Crystal & Symmetry & System & Theory & Remark & Result & observed \\
\hline
cesium hexachloroselenate & Fm-3m & neutral point defect Se_i, pure-element reservoirs, 36-atom supercell & r2SCAN+D3(BJ)-ATM & doubtful: it includes the strain energy of another functional's geometry & formation enthalpy 1.03 eV & - \\
Co2HfSi2 & I4/mmm & point defect In_Si, sublattice concentration 1/10 & HSE12s & - & near-Fermi-level density of states (DOS, window half-width ≈ 0.4 eV) 0.287 states/eV per atom & - \\
L12 TaRh3 & - & - & v2-sregTM & - & near-Fermi-level density of states (DOS, window half-width ≈ 0.4 eV) 0.598 states/eV per atom & - \\
titanium orthosilicate & P-421m & - & rigid-ion Morse (force field) & - & Voigt–Reuss–Hill shear modulus 137.6 GPa; E_VRH 350.7 GPa; elastic tensor component C11 397.5 GPa; elastic tensor component C12 145.0 GPa; elastic tensor component C13 186.2 GPa; elastic tensor component C33 533.3 GPa & - \\
InGaP2 & P1 & point defect Fe_Ga (site 1 of 2), sublattice concentration 1/8 & r2SCAN & - & M_tot per cell 5.001 μB; maximum site-projected spin moment 3.575 μB & - \\
wurtzite cadmium selenide & P63mc & (10-10)-oriented surface, 14.9 Å slab & HSE06@PBE & - & computed band gap E_g 1.77 eV & bulk CdSe (hexagonal, P63mc): band gap 1.7 eV \\
SrCa2Te3 & Immm & - & HSE03 & - & computed band gap E_g 2.17 eV & - \\
ScHfZr2Ti4 & Amm2 & - & r2SCAN & - & formation energy 0.04 eV/atom & - \\
La6AuAg & C2/m & Li substituting for Ag, 1 in 4 & PBEsol & - & lattice parameter a 7.442 angstrom; cell length b 7.481 angstrom; lattice parameter c 9.243 angstrom; average bond length at the dopant site (8 nearest neighbors) 3.270 angstrom; lattice volume change on a per-atom basis 0.068 % & - \\
β-As2Te3 & R-3m & - & HSE06+D3(BJ) & - & computed largest energy gap near the Fermi level 0.466 eV; computed HOMO-LUMO gap 0.466 eV & As2Te3 (monoclinic, C2/m): band gap 1.0 eV (0 K) \\
ramsdellite titanium dioxide & - & point defect Sb_Ti, 25% Sb doping & HSE06 & - & computed largest energy gap near the Fermi level 3.649 eV; computed HOMO-LUMO gap 0.000 eV & undoped TiO2 (phase not stated): band gap 3.2 eV \\
Zr2ZnSi & Amm2 & - & PET-OMat-S (machine-learned potential) & - & min. optical phonon freq. at Γ (imag. as negative) 129.2 cm⁻¹ & - \\
boron monoselenide & - & point defect C_B in a sheet, sublattice concentration 1/32 & MACE-MPA-0 (machine-learned potential) & - & substitution energy E_sub 2.00 eV & - \\
Ta6MoC7 & C2/m & neutral point defect V_C (site 3 of 4), pure-element reservoirs, 42-atom supercell & SG4 & doubtful: it includes the strain energy of another functional's geometry & formation enthalpy 0.31 eV & - \\
La2AuGe & Fm-3m & - & optPBE-vdW & - & near-Fermi-level density of states (DOS, window half-width ≈ 0.2 eV) 1.266 states/eV per atom; mean Fermi velocity ⟨v_F⟩ 2.212 10⁵ m/s & - \\
W3MoCu2Al10 & P4/mmm & point defect Zn_Al (next to 6 Al, 2 Cu, 1 Mo and 3 W), sublattice concentration 1/20 & HSE06 & - & substitution energy E_sub 0.77 eV & - \\
Cd4OF6 & P42/nmc & neutral Cd interstitial, 44-atom cell, from the pure elements & r2SCAN+D3(BJ) & - & formation enthalpy 2.15 eV & - \\
AlSiO3 & - & (10-10) thin film, thickness: approx. 8 Å, indexing: ordered cell, substitution: Se for outermost O & r2SCAN & - & computed minimum direct energy gap 3.118 eV & - \\
Co2PtNi2Al5 & P4/mmm & (101)-oriented surface, 5.5 Å slab & PBEsol & - & average nearest-neighbor distance 2.418 angstrom; slab thickness d between the centres of the outermost atoms 5.423 angstrom; shortest interatomic distance 2.348 angstrom & - \\
Nb6CuP2 & P-62m & - & MACE-MPA-0 (machine-learned potential) & - & Voigt–Reuss–Hill shear modulus 64.80 GPa; E_VRH 175.7 GPa; elastic tensor component C11 260.4 GPa; elastic tensor component C12 155.6 GPa; elastic tensor component C13 174.2 GPa; elastic tensor component C33 312.7 GPa & - \\
CdZnTe2 & P-4m2 & Hg substituting for Zn, 1 in 8 & r2SCAN+rVV10 & - & substitution energy E_sub 0.74 eV & - \\
Y3CoTe & P21/m & (010)-oriented surface, 3.9 Å slab & HSE06 & - & WF 2.65 eV & - \\
In5Ga2As7 & P1 & neutral point defect V_Ga (site 2 of 2), pure-element reservoirs, 28-atom supercell & TM & doubtful: it includes the strain energy of another functional's geometry & formation enthalpy 3.17 eV & - \\
LaRh6In5 & Cmmm & (010)-oriented surface, 13.6 Å slab & HSE06 & - & computed band gap E_g 0.00 eV & - \\